| formula | symmetry | case | theory | remark | lowest optical phonon at the zone centre (negative if imaginary) [cm⁻¹] |
|---|---|---|---|---|---|
| ZnCr2 | I4/mmm | - | DFT (r2SCAN) | not the ground state; doubtful | 109.6 |
| GaCuI4 | I-4 | at 1.5 GPa | DFT (r2SCAN) | - | 48.38 |
| CoPS4 | C2/m | - | rVV10 | - | 190.3 |
| MoTa8W3 | Immm | at 4 GPa | EAM (force field) | - | 72.33 |
| Zn2Hg2SeTe3 | P-4m2 | - | BEEF-vdW | - | 12.05 |
| ZnCdSn2P2As2 | C2 | +3% uniaxial strain along [001] | DFT (r2SCAN) | - | 62.08 |
| Zn2Ca3Sr | P4mm | - | PET-MAD-S 1.6 (machine-learned potential) | - | 46.49 |
| Ga2AgTi | P4/mmm | - | DFT (r2SCAN) | - | 108.0 |